| Formula | Symmetry | Case | Method | Remark | Formation energy [eV] |
|---|---|---|---|---|---|
| BiTl₂AsTe₄ | No. 10 | neutral Tl vacancy (site 2 of 2), supercell size: 32 atoms, reference: pure elements | PBEsol | doubtful: the cell's symmetry or starting geometry may have kept it from a lower structure | 0.81 |